Within PBEsol, fluorine diffusion along the Σ=13 (431)[-111] symmetric tilt boundary of body-centred cubic W (remark: the same calculation in r2SCAN missed its lab check) is found to have a Q ∥ [-111] (incl. any defect formation) of 0.61 eV, a Q ∥ [2-57] (incl. any defect formation) of 2.23 eV, a change in diffusion activation energy from bulk to boundary (direction of lowest activation energy) of -0.43 eV and a minimum Q_gb plus segregation energy, relative to lattice diffusion of -3.22 eV.
Within r2SCAN, Ti diffusion along the Cu(111)/β-Si3N4(0001) coincidence interface (matched at 9:1 surface cells, rotated by 0°, Si3N4 strained by -0.3% and -0.3%) (remark: this method missed its lab check; an idealized interface) is found to have a Q ∥ [-101] (incl. any defect formation) of 1.46 eV and a Q ∥ [1-21] (incl. any defect formation) of 1.46 eV.
H diffusion along the coincidence interface of Ru(0001) with TiN(001) (matched at 16:11 surface cells, rotated by 4.3°, TiN strained by 3.1% and -0.2%) was studied in RPBE (remark: the same calculation in r2SCAN missed its lab check; an idealized interface), where its Q ∥ [2-1-10] (incl. any defect formation) equals 0.42 eV, its Q ∥ [01-10] (incl. any defect formation) equals 0.42 eV, its change in diffusion activation energy from bulk to boundary (direction of lowest activation energy) equals -0.08 eV and its minimum Q_gb plus segregation energy, relative to lattice diffusion equals -0.21 eV.
F diffusion along the coincidence interface of Mo(110) with Ti-terminated TiN(111) (matched at 14:13 surface cells, rotated by 0.8°, TiN strained by 0.2% and -2.7%) was studied in r2SCAN (remark: this method missed its lab check; an idealized interface), where its Q ∥ [-111] (incl. any defect formation) equals 1.39 eV, its Q ∥ [1-12] (incl. any defect formation) equals 1.39 eV, its change in diffusion activation energy from bulk to boundary (direction of lowest activation energy) equals 0.82 eV and its minimum Q_gb plus segregation energy, relative to lattice diffusion equals -2.22 eV.
P diffusion along the Σ9 (221)[1-10] symmetric tilt grain boundary in fcc Ir was studied in RPBE (remark: the same calculation in r2SCAN missed its lab check), where its Q ∥ [1-10] (incl. any defect formation) equals 0.74 eV, its Q ∥ [11-4] (incl. any defect formation) equals 2.77 eV, its change in diffusion activation energy from bulk to boundary (direction of lowest activation energy) equals -1.31 eV and its minimum Q_gb plus segregation energy, relative to lattice diffusion equals -3.23 eV.
Sn diffusion along the (10-11)[1-210] symmetric tilt grain boundary in hcp Ru was studied in PBEsol (remark: the same calculation in r2SCAN missed its lab check), where its Q ∥ [1-210] (incl. any defect formation) equals 3.68 eV, its Q ∥ [10-1-2] (incl. any defect formation) equals 4.44 eV, its change in diffusion activation energy from bulk to boundary (direction of lowest activation energy) equals -1.38 eV and its minimum Q_gb plus segregation energy, relative to lattice diffusion equals -1.63 eV.
ruthenium diffusion along the Σ=5 (001) twist boundary of face-centred cubic Rh was studied in PBEsol (remark: the same calculation in r2SCAN missed its lab check; may depend on the cell's width), where its Q ∥ [310] (incl. any defect formation) equals 2.41 eV.
Pt diffusion along the coincidence-site-lattice interface between Cu(111) and N-terminated WC-structured TaN(0001) (matched at 4:3 surface cells, rotated by 30°, TaN strained by -0.6% and -0.6%) was studied in PBEsol (remark: the same calculation in r2SCAN missed its lab check; an idealized interface), where its Q ∥ [-101] (incl. any defect formation) equals 2.10 eV, its Q ∥ [1-21] (incl. any defect formation) equals 2.10 eV, its change in diffusion activation energy from bulk to boundary (direction of lowest activation energy) equals -0.32 eV and its minimum Q_gb plus segregation energy, relative to lattice diffusion equals -0.34 eV.
Al diffusion along the coincidence interface of Rh(111) with N-terminated TiN(111) (matched at 16:13 surface cells, rotated by 13.9°, TiN strained by -0.4% and -0.4%) was studied in PBEsol (remark: the same calculation in r2SCAN missed its lab check; an idealized interface), where its Q ∥ [-101] (incl. any defect formation) equals 2.24 eV, its Q ∥ [1-21] (incl. any defect formation) equals 2.24 eV, its change in diffusion activation energy from bulk to boundary (direction of lowest activation energy) equals -1.57 eV and its minimum Q_gb plus segregation energy, relative to lattice diffusion equals -1.77 eV.
cobalt grain boundary diffusion in fcc copper at the Σ9 (114)[1-10] symmetric tilt GB was studied in PBEsol (remark: the same calculation in r2SCAN missed its lab check), where its Q ∥ [1-10] (incl. any defect formation) equals 1.60 eV, its Q ∥ [22-1] (incl. any defect formation) equals 1.68 eV, its change in diffusion activation energy from bulk to boundary (direction of lowest activation energy) equals -0.77 eV and its minimum Q_gb plus segregation energy, relative to lattice diffusion equals -0.75 eV.
W self-diffusion along the coincidence interface of W(001) with TiN(001) (matched at 8:9 surface cells, rotated by 45°, TiN strained by -0.2% and -0.2%) was studied in r2SCAN (remark: this method missed its lab check; an idealized interface), where its Q ∥ [010] (incl. any defect formation) equals 3.35 eV and its Q ∥ [-100] (incl. any defect formation) equals 3.35 eV.
Within r2SCAN, nickel grain boundary diffusion in fcc aluminum at the Σ9 (221)[1-10] symmetric tilt GB (remark: this method missed its lab check) is found to have a Q ∥ [1-10] (incl. any defect formation) of 0.74 eV, a Q ∥ [11-4] (incl. any defect formation) of 1.48 eV, a change in diffusion activation energy from bulk to boundary (direction of lowest activation energy) of -1.01 eV and a minimum Q_gb plus segregation energy, relative to lattice diffusion of -1.77 eV.